HSE06-D3(BJ)//r2SCAN+rVV10 predicts that the reaction AsH3(g) → AsH2* + H* (dissociative adsorption; AsH2 goes to the Ge atom and H to the Sn atom) at neighbouring atoms of two dimers in one row (bare Ge and bare Sn) on clean Ge(001)-2×1 (2.56 nm² cell) (remark: r2SCAN+rVV10 missed its lab check on barriers) has a transition-state energy (relative to the separated reactants) of -0.26 eV and a reverse barrier of 0.94 eV.

PBEsol (partly with r2SCAN force constants) + T-matrix and Boltzmann transport predicts that substitutional Zn on the Mg site in periclase (magnesia) (neutral, 1e20 defects/cm³, 300 K, relaxation-time approximation) (remark: the same calculation in r2SCAN missed its lab check) has a phonon frequency (below which 50% of the heat is carried) of 6.7 THz and a phonon mean free path (below which 50% of the heat is carried) of 27 nm.

optB88-vdW//rev-vdW-DF2 gives H loss from SiHN(C(CH₃)(NCH₃))(CH₃)* to give SiN(C(CH₃)(NCH₃))(CH₃)* + H* on the Ru/Si-terminated (110) facet of RuSi (CsCl prototype) (remark: the same calculation in rev-vdW-DF2 missed its lab check) an activation barrier from the adsorbed reactant of 1.49 eV.

r2SCAN-D4//ωB97X-D3(BJ) gives the gas-phase electron-impact dissociative ionization e + CClBr → CBr⁺ + Cl + 2e a thermochemical threshold energy at 0 K of 12.36 eV.

r²SCAN gives La on Hf's site in a stack of amorphous HfO₂ between W(110) electrodes with 6.2 more O per nm² (9.1 Å from the electrode's outer plane at interface 2, in the amorphous HfO2, at a site bonded to 7 O, 8.8×10¹³ per cm²) (remark: one site in one model; includes a wider rearrangement of the stack; not checked against measurements) a formation energy at the electrode's Fermi level (against double hcp La and hcp Hf) of -1.23 eV.

r2SCAN ΔSCF gives O on C's site next to a vacancy of Si in 4H-SiC (P63mc) (4H polytype, charge -2, on the Si site with 4 C at 1.88 to 1.89 Å and the C site with 4 Si at 1.88 to 1.90 Å, atom: Si with 1 O at 1.83 Å and 3 C at 1.85 to 1.87 Å, 1.8 Å from the defect) (remark: such values missed their lab check; the frozen core may make Si's shifts 10 to 20% too large) a core-level Si 2p binding-energy shift (relative to the same site in the perfect crystal) of 0.51 eV, a core-level Si 2p binding-energy shift (relative to the mean over Si's sites in the perfect crystal) of 0.50 eV, an initial-state part of the Si 2p shift (relative to the same site in the perfect crystal) of 0.42 eV and a final-state (screening) part of the Si 2p shift (relative to the same site in the perfect crystal) of 0.09 eV.

ωB97X-D3(BJ) gives gaseous MoO2(SiH2I)I (remark: a species has a lower, rearranged form) a dipole moment of 5.11 D.

r2SCAN on r2SCAN+rVV10 geometries gives a slab model of the orthorhombic Pca21 HfO₂ (011) surface (free-standing, 8 cation layers) (polar axis c, with 1 × (F⁻ added on the positive face and H⁺ added on the negative face) per 37 Å² cell) (remark: not checked against measurements) a surface energy (mean of both faces, relative to the crystal and free HF at 0 K) of 1.1 J/m2, an energy relative to the bulk monoclinic (P21/c) phase and free HF at 0 K of 384.0 meV per cation and an energy of the crystal that it was cut from relative to the bulk monoclinic (P21/c) phase of 61.7 meV per cation.

RPBE-D3//r2SCAN+rVV10 gives AlMe3 adsorbed on α-cristobalite SiO2(101) with 4.9 OCH3 per nm² (coverage 0.61 per nm², intact) (remark: not checked against measurements; at best metastable, as a reacted form is lower in r2SCAN+rVV10) an adsorption energy (against half a free Al2Me6 molecule) of -0.37 eV.

scalar-relativistic PBE0 predicts that the isolated neutral Mg–Ge diatomic system (lowest electronic state found, head-on collision, by centre-of-mass energy) (remark: not checked against measurements) has a distance of closest approach (at 1000 eV) of 0.4555 Å and a distance of closest approach (at 3000 eV) of 0.3017 Å.

r2SCAN with semicore states gives an O atom (bonded to 2 In and 1 Ga at 1.85 to 2.15 Å) in a-In–Ga–Zn–O with cation ratio In:Ga:Zn = 2:1:1 (defect-free, quenched sample 1) (remark: such values missed their lab check; a learned potential made the glass) a quadrupole coupling C_Q of ¹⁷O of 4.45 MHz.

one-shot HSE06 on r2SCAN+rVV10 orbitals and geometries predicts that a free-standing (1̄11) slab of monoclinic (P21/c) HfO₂ with 6 cation layers (bare, doped with 1 Ba for Hf and 1 O vacancy per 44 Å² cell, dopants in the outermost cation layer) (remark: not checked against measurements) has a solution energy (taking up rock-salt BaO and giving off monoclinic HfO2) of -1.160 eV per Ba.

scalar-relativistic r2SCAN gives an isolated pair of neutral Ar and Y atoms (lowest electronic state found, head-on collision, by centre-of-mass energy) (remark: not checked against measurements) a distance of closest approach (at 1 eV) of 2.373 Å, a distance of closest approach (at 3 eV) of 2.063 Å, a distance of closest approach (at 10 eV) of 1.728 Å, a distance of closest approach (at 30 eV) of 1.416 Å, a distance of closest approach (at 100 eV) of 1.081 Å and a distance of closest approach (at 300 eV) of 0.809 Å.

GGA-PBEsol predicts that ZrO₂ + 12.5 at.% Sm (cation basis), orthorhombic Pbca, antipolar, with 3.12% of O sites empty to balance the dopant charge (stress-free, one quasi-random Zr28Sm4O62 cell) (remark: not checked against measurements; a more distorted form of the stress-free polar phase is lower) has an energy relative to the polar Pca21 phase of -12.3 meV per formula unit.

r²SCAN predicts that vacant O site in amorphous In–Ga oxide (In:Ga = 2:1) (180-atom sample no. 7) (remark: a learned potential made the glass; not checked against measurements; the RPA puts such levels lower in energy) has a transition level below conduction band (+2/0, between each charge's most stable site) of -0.68 eV.

r2SCAN-D4//PBE0-D3(BJ) gives the gas-phase reaction TeHEt → TeH2 + C2H4 (remark: not checked against measurements) a reaction enthalpy at 298 K of 99.3 kJ/mol.

PBEsol on rescaled r2SCAN geometries predicts that a suspended 1.09 nm diameter [111]-oriented nanowire of PtAl (P2₁3) (54 atoms per repeat, as Al27Pt27, 300 K, current along the wire) (remark: not checked against measurements; partly reconstructed from the ideal cut; the k-mesh may miscount a channel) has a ballistic conductance (Fermi level shifted by -0.2 eV) of 2.30 G₀, a ballistic conductance (Fermi level shifted by -0.1 eV) of 2.37 G₀, a ballistic conductance (Fermi level shifted by +0.1 eV) of 2.18 G₀ and a ballistic conductance (Fermi level shifted by +0.2 eV) of 2.95 G₀.

optB88-vdW//r2SCAN+rVV10 predicts that bis(2,4-dimethylpentadienyl)ruthenium adsorbed on pristine Mo(110) (1.12 nm² cell) (remark: not checked against measurements; the adsorbed molecule has a nearly broken bond) has a molecular adsorption energy (negative if bound) of -3.86 eV.

ωB97M-V//PBE0-D3(BJ) predicts that the gas-phase reaction InCl2(OSiMe3) → InCl2 + OSiMe3 (remark: not checked against measurements) has a bond dissociation enthalpy at 298 K of 359.7 kJ/mol, a Gibbs energy of reaction at 298 K and 1 bar of 305 kJ/mol, a Gibbs energy of reaction at 500 K and 1 bar of 265 kJ/mol and a Gibbs energy of reaction at 700 K and 1 bar of 225 kJ/mol.

scalar-relativistic Hartree-Fock predicts that the isolated neutral Sn–Os diatomic system (lowest electronic state found, head-on collision, by centre-of-mass energy) (remark: not checked against measurements) has a distance of closest approach (at 300 eV) of 0.999 Å, a distance of closest approach (at 1000 eV) of 0.749 Å and a distance of closest approach (at 3000 eV) of 0.552 Å.

r2SCAN+rVV10 predicts that AlN(10-10), with one F on each top Al and one H on each top N, after replacing 1.1 N per nm² by 3 F each (0.93 nm² cell) (remark: a rebuilt layer, which a real surface needn't reach) has a highest occupied level of the slab's upper half (relative to vacuum) of -8.10 eV and a lowest unoccupied level of the slab's upper half (relative to vacuum) of -3.67 eV.

r2SCAN+rVV10 gives the reaction Si-N + H2 → Si-H + H-N of one molecule with one Si-N bond in hydrogenated amorphous silicon carbonitride (SiCN:H) with 39% H (modelled as Si36N22C28H54) (at one 1.75 Å bond picked for a low transition state, with the attacked Si bonded to 2 N and 2 C, and the leaving N to 1 H and 2 Si at angles of 108° and 115° to the bond) (remark: the glass is a bond-switching model; the attacked bond doesn't fully break) a zero-point correction to the reaction energy (from the free gas and the empty glass) of 0.32 eV.

rev-vdW-DF2//r2SCAN+rVV10 gives Ag(100) + 6.0 Cl/nm² (adsorbed on the bare surface) (1.33 nm² cell) (remark: r2SCAN+rVV10 missed its lab check on level shifts) a work function of 6.05 eV and a change in work function from the unmodified surface of 1.52 eV.

transition-state theory on ωB97M-V predicts that the gas-phase reaction SiH3Cl → SiH2 + HCl (remark: not checked against measurements; the saddle lies below the separated products) has a log10 of the high-pressure rate constant in s⁻¹ (200 °C) of -19.5, a log10 of the high-pressure rate constant in s⁻¹ (300 °C) of -13.6 and a log10 of the high-pressure rate constant in s⁻¹ (400 °C) of -9.4.

DD-r2SCAN predicts that substitutional Re on the Ga site in wurtzite gallium(III) nitride (net spin 1 μB at charge +1 and 0 μB at charge 0) (remark: such values missed their lab check) has a relaxation energy (charge +1, from the geometry of charge 0) of 0.53 eV, a Huang Rhys factor (charge +1, from the geometry of charge 0) of 12, an effective phonon energy (charge +1, along the +1/0 configuration coordinate) of 37 meV, a relaxation energy (charge 0, from the geometry of charge +1) of 0.51 eV, a Huang Rhys factor (charge 0, from the geometry of charge +1) of 12 and an effective phonon energy (charge 0, along the +1/0 configuration coordinate) of 36 meV.

HSE06 on r2SCAN geometries gives a Ga atom (bonded to 4 O; 3.85 Å from the defect) at interstitial H (charge -1; as H on metal; nearest metals In at 1.8 Å, In at 2.3 Å, In at 2.4 Å, Zn at 2.7 Å and In at 3.4 Å) in amorphous In-Ga-Zn oxide (In:Ga:Zn = 5:1:3) (remark: such values missed their lab check; a learned potential made the glass; usually not the lowest form at this charge; includes a lasting rearrangement of the glass) a quadrupole coupling C_Q of ⁷¹Ga of -8.4 MHz.

RPBE on rescaled r2SCAN geometries gives B bound to the Rh vacancy in rhodium aluminide (Pm3̄m) (B next to 8 Al and 6 Rh) (remark: not checked against measurements) a binding energy of interstitial B to the vacancy (positive if they attract, without zero-point energy) of 1.17 eV and a binding energy of interstitial B to the vacancy (positive if they attract, with zero-point energy from r2SCAN) of 1.25 eV.

optB88-vdW//rev-vdW-DF2 gives the dissociation of CCCC* into CCC* and C* on Ni-terminated δ-Ni₂Si(100) (lattice parameters b < a < c) (remark: the same calculation in rev-vdW-DF2 missed its lab check) an activation barrier from the adsorbed reactant of 2.08 eV.

r²SCAN gives wurtzite GaN doped with 4.17% La on the cation sites (stress-free, one quasi-random Ga46La2N48 cell, uniform polarization reversal through the layered hexagonal structure) (remark: the same calculation in r2SCAN+rVV10 missed its lab check; real films switch at far lower fields) an intrinsic coercive field from the path's steepest slope (forward) of 36.3 MV/cm and an intrinsic coercive field from the path's steepest slope (backward) of 36.3 MV/cm.

DD-r2SCAN predicts that H in an interstitial position in zinc-blende Si₀.₅Ge₀.₅ (an ordered alloy, net spin 0 μB at charge +1 and 1 μB at charge 0, in a metastable form at charge 0) (remark: one charge is never the lowest (negative U)) has a mass-weighted displacement ΔQ between the charge states (+1/0) of 1.02 amu^½ Å and a largest displacement of an atom between the charge states (+1/0) of 0.07 Å.

rev-vdW-DF2 predicts that adsorbed SiH₃SiH₂ on CoSi(100) (mixed Co/Si termination, 12.8 Si/nm² preadsorbed) (1.17 nm² cell) has a shortest bond from adsorbate Si to surface Si of 2.36 Å, a Si-H bond length within the adsorbate of 1.50 Å and a Si-Si bond length within the adsorbate of 2.35 Å.

RPBE//rev-vdW-DF2 gives the reaction Ir(MeCp)(chd)* → Ir(cyclo[CH2CHCHCHCHCH])(MeCp)* + H* on Ir(211) (chd: 1,3-cyclohexadiene) (remark: this method puts whole depositions too far uphill; a pose with a barely broken bond is lower) a reaction energy (each species adsorbed separately) of -1.25 eV.